| compound | space group | system | method | remark | result |
|---|---|---|---|---|---|
| cubic double perovskite Ba2YMoO6 | - | Sn_Mo, sublattice concentration 1/4 | DFT-PBEsol | - | ΔE_sub 0.82 eV |
| Ti3VO8 | Immm, no. 71 | - | DFT-PBEsol | - | volume 10.2 Å³/atom |
| Ir4InSe8 | F-43m | - | hybrid DFT (HSE06) | doubtful: it includes the strain energy of another functional's geometry | formation energy per atom -0.47 eV atom⁻¹ |
| Ca2HfZrSb4 | P2/m, no. 10 | Zr_Hf (q = 0), supercell of 32 atoms | SCAN+rVV10 | - | density of states N(E) averaged over approximately EF ± 0.4 eV 0.235 states/eV per atom |
| CuSO4 | - | N_O (1-fold site) in a sheet, sublattice concentration 1/16 | DFT-PBEsol | not the ground state; doubtful | VBM depth below vacuum 7.31 eV |
| kyanite (Al2SiO5) | P-1 | Ru substituting for Al (site 1 of 4), 1 in 8 | LAK | doubtful: it includes the strain energy of another functional's geometry | ΔE_sub 6.49 eV |
| Ir5Pd | P-3m1 | - | DFT (r2SCAN) | - | a-axis lattice constant 2.728 Å; lattice constant c 13.38 Å |
| ZrVS4 | Pc, no. 7 | (010) face, film thickness 6.0 Å | DFT-PBEsol | - | net spin moment 0.17 μ_B/atom |
| CaBi2O6 | P-31m, no. 162 | (11-20) face, film thickness 8.3 Å | SCAN+rVV10 | - | EA 6.28 eV |
| MnIr4 | I4/m, no. 87 | (001) face, film thickness 3.8 Å | hybrid DFT (HSE06) | not the ground state; doubtful | vacuum work function 5.06 eV |
| FeCoNi3 | Cmcm, no. 63 | - | WC | - | calculated E_gap 0.00 eV |
| Ra2PbTeO6 | Fm-3m, no. 225 | (110) face, film thickness 9.2 Å | DFT-PBEsol | - | surface energy 0.72 J m-2 |